Calculated properties

Crystal & Space group & System & Functional & Remark & Result \\
\hline
amorphous InGaZnO_x (In/Ga/Zn molar ratio 3/2/1) & - & Ga atom (bonded to 5 O; 2.65 Å from the defect) at an O vacancy (charge 0; the missing O was bonded to 1 In, 2 Ga and 1 Zn; nearest metals In at 1.6 Å, Ga at 1.6 Å, Ga at 2.7 Å, Zn at 3.1 Å and Ga at 3.2 Å) & r²SCAN & such values missed their lab check; a learned potential made the glass; the structure isn't a minimum in HSE06 & quadrupole coupling C_Q of ⁷¹Ga 27.5 MHz; field-gradient asymmetry η 0.28 \\
monoclinic hafnium oxide & P2$_{1}$/c & Al$_{Hf}$-Sc$_{Hf}$, charge -1, spin 1/2, about C1 symmetry, nucleus: Sc with 7 O at 2.04 to 2.76 Å, part of the defect, 2.76 Å from the atom with the most spin & PBEsol on HSE06 geometries & not checked against measurements; this charge is never the stable one & quadrupole coupling eQVzz/h of ⁴⁵Sc -31.5 MHz \\
bare GaN(10-10) & - & gain peak (mostly the antisymmetric C-H stretch of CH3 bonded to N; the higher in wavenumber of 2 such) in the infrared difference spectrum (after less before, reacting groups only, field normal to the surface, 20 cm-1 line width) of the step SiMe3(NMe2) → SiMe3* + NMe2*, 1.0 nm² cell & r2SCAN+rVV10 & the product may have lower forms & harmonic wavenumber 2988 cm-1 \\
the aqueous cleavage of the Si-O bond of Si(CH3)(OH)2-OSiH3 (a cluster model of a low-k organosilicate) by F⁻ & - & 1 further explicit water, etchant at 1 mol/L, associative path & LC-ωPBE-D3(BJ)/SMD//B3LYP-D4 & this method missed its lab check; with so few waters the barrier may be far off & Gibbs energy barrier at 25 °C (largest rise from the reactants or any minimum reached first) 47.1 kJ/mol; log10 of the Eyring rate per bond in s⁻¹ (25 °C, 1 mol/L of etchant) 4.5 \\
galena (PbS) & Fm-3m & Mo on Pb's site & r2SCAN+rVV10 & - & Bader charge of the Mo atom (defect charge +4) 1.70 e; Bader charge of the Mo atom (defect charge +3) 1.62 e; Bader charge of the Mo atom (defect charge +2) 1.54 e; Bader charge of the Mo atom (defect charge +1) 1.42 e \\
the transition state of the gas-phase protolysis BBr2Cl + HCl → BBrCl2 + HBr & - & singlet path & ωB97X-D3(BJ) & - & magnitude of the imaginary frequency 908 cm-1; total Hirshfeld charge on the first reactant's atoms -0.12 e \\
amorphous ZrO2 on amorphous SiO2 & - & O atom (bonded to 1 Si at 1.61 Å and 1 Zr at 1.94 Å with an angle of 136°; 2.8 Å from the defect's centre; 0.4 Å into the amorphous SiO2 from the interface) at an O vacancy (charge 0; 0.3 Å into the amorphous ZrO2 from the interface) in a stack & HSE06 ΔSCF & atoms' shifts narrowly missed their lab check; one small model of the interface; includes this model's interface dipole & core-level O 1s binding-energy shift (relative to the mean line inside the amorphous ZrO2 without the defect) 0.15 eV \\
near-interface C vacancy at nitrided SiO$_{2}$ on the polar faces of 4H-SiC & - & 0.8 Å into the 4H-SiC from interface 2, the C face, (000-1), of 4H-SiC against nitrided SiO2, at a site bonded to 1 O + 3 Si & HSE06 & one site in one model; a metastable level; the defect moves or rebonds away from this site; this method missed its lab check; includes rebonding & vertical level above valence band of 4H-SiC (charge +2 to +1) 2.80 eV; relaxation energy after the vertical transition (charge +2 to +1) 1.83 eV; vertical level above valence band of 4H-SiC (charge +1 to +2) -0.13 eV; relaxation energy after the vertical transition (charge +1 to +2) 1.10 eV; mass-weighted displacement ΔQ between the charge states (+2/+1) 8.8 amu^½ Å \\
otherwise H-saturated Si(110) surface & - & band of the Si-H stretch of SiH bonded to three Si (2 modes per cell) beside the reacting site before the step Si2H6(g) → SiH3* + SiH3* (at two bonded surface atoms (bare Ge and bare Ge)), cell covering 1.3 square nanometres & rev-vdW-DF2 & not checked against measurements & infrared intensity (per cell, field normal to the surface) 20 km/mol \\
4H-SiC & P63mc & Mo on Si's site, 4H polytype, charge -1, spin 3/2, on the quasi-cubic site of Si, about Cs symmetry, nucleus: Mo with 4 C at 2.05 to 2.09 Å, part of the defect and with the most spin & r2SCAN on HSE06 geometries & not checked against measurements & quadrupole coupling eQVzz/h of ⁹⁵Mo 6.83 MHz \\
alpha-Al2O3 & R-3c & Cl on O's site next to F on O's site, charge +1, spin 1/2, about C1 symmetry, nucleus: O with 4 Al at 1.87 to 1.99 Å, 3.9 Å from the atom with the most spin & r2SCAN on HSE06 geometries & this charge is never the stable one; in a test radical the isotropic part was over 25% off the all-electron value & isotropic ¹⁷O hyperfine coupling a -35.8 MHz; axial ¹⁷O hyperfine coupling b (A∥ = a + 2b) -2.49 MHz \\
NiAl (nickel monoaluminide) & Pm-3m & vacancy-assisted niobium migration, substitutional on the Al site, paired with V_Al & r²SCAN & this method missed its lab check; an upper bound & activation energy of diffusion at a fixed vacancy concentration 1.79 eV \\
β-Si$_{3}$N$_{4}$(0001) (Cl: 6.0 nm⁻², NH: 6.0 nm⁻²) & - & etch step (*N)2(*NH)SiCl + HF(g) + HF(g) → (*N)(*NH)SiClF + *NH + HF(g) (HF breaking the Si-N back bond (to *N), with a second HF as the proton's relay), computational cell spanning 1.50 nm² in the surface plane & HSE06-D3(BJ)//r2SCAN+rVV10 & one edge is a state of the slab's back; the saddle covers only a later part of the step & calculated gap of the thin slab with its surface states (at the transition state) 4.86 eV \\
Ta (tantalum) & P4$_{2}$/mnm & Fe$_{i}$ center & r²SCAN & - & Bader charge of Fe -1.41 e; magnetic moment of Fe 0 μB; relaxation volume 12.0 Å³; shortest Fe-Ta distance 2.17 Å \\
W(110) with one atom added on the surface & - & added W atom (originally bonded to 4 W) carrying 1 CO, simulation cell with a 1.77 nm² cross-section parallel to the surface & r2SCAN+rVV10 & a state may be metastable & Bader charge of the W atom 0.35 e; total Bader charge of the ligands -1.23 e; outward displacement of the W atom 0.03 Å; length of the W atom's shortest bond to the surface 2.44 Å; number of the W atom's remaining bonds to the surface 4 \\
a-In-Zn-O (cation ratio In:Zn = 2:1) & - & O atom (of a hydroxyl; neighbours Zn at 1.90 Å (which has 4 O), Zn at 2.18 Å (5 O), Zn at 2.30 Å (5 O); H at 0.972 Å; 0.97 Å from the defect) at interstitial H (charge -1; as a hydroxyl; nearest metals Zn at 2.4 Å, Zn at 2.7 Å, Zn at 2.7 Å, In at 2.8 Å and In at 2.9 Å) & r2SCAN ΔSCF & a learned potential made the glass; it may ionize in a larger cell; metals trap two of the electrons, and in HSE06 such forms are almost never as stable as charge +1; includes a lasting rearrangement of the glass; without the cell's charged background, about 0.2 eV higher per unit of positive charge & core-level O 1s binding-energy shift (relative to its element's mean in the defect-free film) 1.04 eV \\
elementary step CHCCHCHCHO* + O* → CHCCHCHCO* + OH* on Pt(111) & - & - & rev-vdW-DF2 & - & C-H distance in the transition state (breaking bond) 1.36 Å; H-O distance in the transition state (forming bond) 1.21 Å; magnitude of the transition state's imaginary frequency (rigid slab) 1141 cm-1; net Bader charge on the adsorbate in the transition state -0.58 e; zero-point correction to the forward barrier -0.17 eV \\
Sb-site-doped InSb (F-43m) with 9.0×10²⁰ Te atoms per cm³ (6.25% of that sublattice) & - & periodically repeated neutral impurity, at the pure host's r2SCAN+rVV10 lattice constants, SOC not included & TASK on r2SCAN geometries & not checked against measurements & shift of the valence band edge on doping (aligned at the host's cores) -0.123 eV; spectral weight kept by the valence band edge 97 %; share of the valence band edge on Te 3.0 %; shift of the conduction band edge on doping (aligned at the host's cores) -0.129 eV; spectral weight kept by the conduction band edge 99 %; share of the conduction band edge on Te 2.5 % \\
gas-phase protolysis Mo((CH3)3CN)2Cl2 + N2H4 → Mo((CH3)3CN)2(NH2NH)Cl + HCl & - & - & PW6B95-D3(BJ)//ωB97X-D3(BJ) & the same calculation in ωB97M-V missed its lab check on transition metals' reaction enthalpies & reaction enthalpy at 298 K 42.1 kJ/mol \\
wurtzite AlN & P63mc & Ti on Al's site, charge -1, 2 unpaired electrons & HSE06 (partly with r2SCAN force constants) + T-matrix & not checked against measurements; the defect's scattering is probably a little low; a charged defect's resonance can depend on the cell's size; leaves out scattering by the defect's spin or reorientation & lowest resonant phonon-scattering frequency (sharp or broad, from the scattering phase shifts) 3.4 THz \\
dissociation of adsorbed Ir(acac)(CO)$_{2}$ into adsorbed Ir(acac)(CO) and CO on Ir(211) holding 5.5 H adatoms per nm² & - & 1.82 nm² cell, acac: acetylacetonate & harmonic transition-state theory on r2SCAN+rVV10//rev-vdW-DF2 & the same calculation in rev-vdW-DF2 missed its lab check on clean surfaces' barriers; an adsorbed state may be short-lived; may be too fast, as any rise to the separated fragments isn't counted & log10 of the forward rate constant in s⁻¹ (200 °C) 12.6; log10 of the forward rate constant in s⁻¹ (300 °C) 12.6; log10 of the forward rate constant in s⁻¹ (400 °C) 12.6 \\
sinoite (disilicon dinitride oxide) & - & Ag$_{i}$ center, in the energetically most favorable arrangement on its migration route & HSE06 & not checked against measurements & lowest principal value of the elastic dipole (positive if it expands the crystal) (charge +1, Fermi level at the valence band top) 0.1 eV; middle principal value of the elastic dipole (positive if it expands the crystal) (charge +1, Fermi level at the valence band top) 0.6 eV; highest principal value of the elastic dipole (positive if it expands the crystal) (charge +1, Fermi level at the valence band top) 2.6 eV \\
the gas-phase protolysis In(CH3)3 + CH3CH2OH → In(CH3CH2O)(CH3)2 + CH4 & - & - & r2SCAN-D4//ωB97X-D3(BJ) & - & reaction enthalpy at 298 K -80.6 kJ/mol \\
bare (110) face of InP & - & surface In atom (bonded to 3 P, and to F of the adsorbate; 0.3 Å below the adsorbate-free surface's top heavy atom) beside the adsorbed product of the step WF6 → WF5* + F*, adsorption density 0.68 nm⁻² & r2SCAN ΔSCF on r2SCAN+rVV10 geometries & its lab check passed, but had no case like this; the product may have lower forms & core-level In 3d5/2 binding-energy shift (relative to the substrate's own line) -0.07 eV; initial-state part of the In 3d5/2 shift (relative to the substrate's own line) -0.43 eV; final-state (screening) part of the In 3d5/2 shift (relative to the substrate's own line) 0.36 eV \\